First-principles data

formula & symmetry & system & method & remark & result \\
\hline
Ge2 Mn1 & Fmmm, #69 & - & HSE12s & - & net magnetization 1.05 μB/atom \\
As1 N2 S2 Y6 & C2/m, #12 & $\mathrm{Sc_{Y}}$ defect (site 1 of 2), substituted fraction x = 1/24 & PBEsol & - & energy of substitution 0.24 eV \\
Ca1 S3 Sn2 & I4/mmm, #139 & - & PET-OMAD-S (machine-learned potential) & - & volume per atom 23.4 A^3/atom \\
Ca1 P1 Rh1 & P2$_1$3, #198 & - & r²SCAN & - & volume per atom 19.5 A^3/atom \\
Nb6RhAu & Pm-3 & Pt substituting for Au, 1 in 4 & HSE06 & doubtful: it includes the strain energy of another functional's geometry & energy of substitution -1.54 eV \\
As1 La1 Pt1 & I4$_1$md, #109 & - & PET-OMat-S (machine-learned potential) & - & volume per atom 23.0 A^3/atom \\
Sr2IrCu3Ga4 & P-4m2 & neutral Xe interstitial, 30-atom cell & r2SCAN+SOC & - & density of states N(E) averaged over approximately E$_F$ ± 0.4 eV 0.409 states/eV per atom \\
TaSn2 & Fddd & (010) surface, 4.9 Å film & r²SCAN & - & average nearest-neighbour interatomic distance 2.758 Å; slab thickness between the outermost nuclei 3.487 Å; shortest interatomic contact 2.564 Å \\
Hf1 Ni2 Si2 & I4/mmm, #139 & $\mathrm{Pd_{Si}}$ defect, 25% Pd-doped & r²SCAN & - & density of states N(E) averaged over approximately E$_F$ ± 0.4 eV 0.677 states/eV per atom \\
N4 Nb1 Ti1 Zr2 & P4mm, #99 & $\mathrm{v_{N}}^{×}$ defect (next to 1 Ti and 5 Zr), calculated in a cell of 32 atoms & HISS & - & density of states N(E) averaged over approximately E$_F$ ± 0.4 eV 0.316 states/eV per atom \\
Y8P3S4 & C2/m & neutral Y vacancy (next to 2 P and 3 S), 30-atom cell & vdW-DF3-opt1 & - & density of states N(E) averaged over approximately E$_F$ ± 0.4 eV 0.372 states/eV per atom \\
Fe1 Ni5 & Cmmm, #65 & - & PBEsol & - & isotropic aggregate V$_P$ 6.371 km/s; speed of sound (shear waves, polycrystal) 3.461 km/s; Debye temperature (elastic) 524.6 K \\
Mo1 S1 Se7 W3 & Pm, #6 & $\mathrm{W_{Se}}^{×}$ defect (site 4 of 7), calculated in a cell of 24 atoms & r²SCAN & - & total magnetic moment per cell 2 Bohr magnetons; largest atomic spin magnetic moment 1.206 Bohr magnetons \\
Zr2Pt3Se10 & P-3m1 & neutral Se-on-Pt antisite (site 2 of 2), 45-atom cell & rVV10 & - & density of states N(E) averaged over approximately E$_F$ ± 0.4 eV 0.227 states/eV per atom \\
BaPd2Al & Pmmn & (100) surface, 8.6 Å film & LDA & - & density of states N(E) averaged over approximately E$_F$ ± 0.2 eV 0.459 states/eV per atom \\
Sc3AlN4 & P-43m & - & PBEsol & - & volume per atom 13.2 A^3/atom \\
SrLaRh5As2 & P4/mmm & Gd substituting for La, 1 in 4 & PBEsol & - & density of states N(E) averaged over approximately E$_F$ ± 0.4 eV 0.526 states/eV per atom; spin polarisation of the electronic states near the Fermi level 0.60 %; total magnetic moment per cell 7.032 Bohr magnetons; largest atomic spin magnetic moment 6.930 Bohr magnetons \\
Pd9 Ta2 Te1 & P4/mmm, #123 & vanadium-on-Ta substitution, substituted fraction x = 1/4 & r2SCAN+D3(BJ) & - & density of states N(E) averaged over approximately E$_F$ ± 0.4 eV 0.415 states/eV per atom; spin polarisation of the electronic states near the Fermi level 21.18 %; total magnetic moment per cell 1.966 Bohr magnetons; largest atomic spin magnetic moment 1.876 Bohr magnetons \\
Cl6 In1 Rb2 Sc1 & R$\bar{3}$, #148 & $\mathrm{v_{Cl}}^{×}$ defect, calculated in a cell of 30 atoms & PBEsol & - & total magnetic moment per cell 1 Bohr magnetons; largest atomic spin magnetic moment 0.227 Bohr magnetons \\
(10$\bar{1}$0) Cd2 S3 Zn1 surface & P6$_3$mc, #186 & 10.4 Å thick film & r²SCAN & - & ionization potential 6.08 eV \\
Ta3N5 & Cmcm & Ru substituting for Ta (site 2 of 2), 1 in 18 & PBEsol & doubtful & energy of substitution 5.95 eV \\
Ti5In & Amm2 & - & PBEsol & - & density of states N(E) averaged over approximately E$_F$ ± 0.4 eV 1.289 states/eV per atom \\
(10$\bar{1}$0) Ge1 Ta1 W1 surface & P$\bar{6}$2m, #189 & 18.3 Å thick film & HSE12 & doubtful: it includes the strain energy of another functional's geometry & E$_{surf}$ 2.75 J m-2 \\
Bi2 Cl1 Sc1 Se4 & C2/m, #12 & - & PBEsol & - & avg. distance from Se to its 3 NNs 2.747 Å \\